the reaction SiH3Cl* → SiH3* + Cl* on Si-terminated hexagonal MoSi2(10-11) was studied in harmonic transition-state theory on RPBE//rev-vdW-DF2 (remark: the saddle is mainly another motion than the bond's breaking; further bonds break past the saddle), where its log10(k$_{rev}$/s⁻¹) at 300 °C, per site at unit coverages equals 5.3 and its base-10 logarithm of the reactive sticking coefficient at 300 °C equals -7.7.
A Ga atom (neighbours O at 1.82, 1.84, 1.85 and 1.90 Å; nearest metal Zn at 3.17 Å; 4.66 Å from the defect) at an O vacancy (charge +1; the missing O was bonded to 2 Ga and 1 Zn; nearest metals Zn at 1.8 Å, Ga at 1.8 Å, Ga at 2.9 Å, Ga at 3.2 Å and Ga at 3.2 Å) in amorphous In-Ga-Zn-O (In:Ga:Zn = 1:2:1) was studied in HSE06 on r2SCAN geometries (remark: not checked against measurements; a learned potential made the glass; this method's Ga and In couplings were 30 to 70% too small in two measured radicals; the isotropic part lacks core polarization; this form is never the stable one in HSE06), where its ⁶⁹Ga Fermi-contact hyperfine constant equals 29.8 MHz, its smallest-magnitude principal value of the ⁶⁹Ga hyperfine tensor equals 27.6 MHz, its intermediate-magnitude principal component of the gallium-69 hyperfine interaction equals 27.9 MHz and its ⁶⁹Ga HFC tensor principal value of greatest magnitude equals 33.9 MHz.
Within ωB97M-V//ωB97X-D3(BJ), the gas-phase dissociative ionization e⁻ + YCl3(NHMe2) → YCl3 + HNMe2⁺ + 2 e⁻ (remark: not checked against measurements) is found to have a reaction threshold energy from thermochemistry at 0 K of 9.88 eV.
Within PBEsol ΔSCF on HSE06 geometries, a Ga atom (bonded to 4 O at 1.79 to 1.94 Å; 5.2 Å into the amorphous InGaZn4O7 from the interface) in a stack of a-HfO$_2$/a-InGaZn$_4$O$_7$ stack (remark: atoms' shifts narrowly missed their lab check; one small model of the interface) is found to have a Ga 2p chemical shift from the average binding energy in the bulk-like region of the amorphous InGaZn$_4$O$_7$ of 0.16 eV, a Ga 2p XPS shift (initial-state part, referenced to the average peak position inside the amorphous InGaZn$_4$O$_7$ film) of 0.18 eV and a Ga 2p final-state shift vs. the mean BE inside the a-InGaZn$_4$O$_7$ layer of -0.02 eV.
Within r2SCAN+rVV10, CF4 adsorbed on bare TiN(100) (coverage 0.86 per nm², intact) (remark: the program warned about an electronic state) is found to have a surface deformation energy of 0.00 eV, a molecular deformation energy on adsorption of 0.00 eV, an interaction energy (E$_{int}$) of the distorted fragments, adsorbate and surface of -0.33 eV, a nonlocal dispersion contribution to the adsorption energy of -0.21 eV, a ZPE change on adsorption of 0.01 eV and a highest-frequency harmonic mode of the adsorbate of 1249 1/cm.
An O atom (bonded to 3 In at 2.07 to 2.12 Å) in amorphous In-Ga-Zn-O (In:Ga:Zn = 3:1:1) (quenched sample no. 2, free of defects) was studied in r2SCAN with semicore states (remark: such values missed their lab check; a learned potential made the glass), where its oxygen-17 quadrupolar coupling C_Q equals 6.08 MHz.
the gas-phase dissociative ionization e⁻ + SiHEt → SiH⁺ + C2H5 + 2 e⁻ was studied in ωB97M-V//ωB97X-D3(BJ) (remark: not checked against measurements), where its reaction threshold energy from thermochemistry at 0 K equals 10.73 eV.
TiO$_2$ (rutile) ((101) film at 50% of the full misfit strain on IrO$_2$, space group P21/c) was studied in r2SCAN+rVV10 (remark: not checked against measurements), where its strain energy referenced to the fully relaxed, stress-free cell equals 2.3 meV per formula unit, its ⟨σ$_∥$⟩ (tension positive) equals -1.7 GPa, its in-plane strain imposed via the basal lattice parameter (positive = tensile) equals -1.20 % and its imposed in-plane lattice strain via the c-axis length (+ = tensile) equals 3.56 %.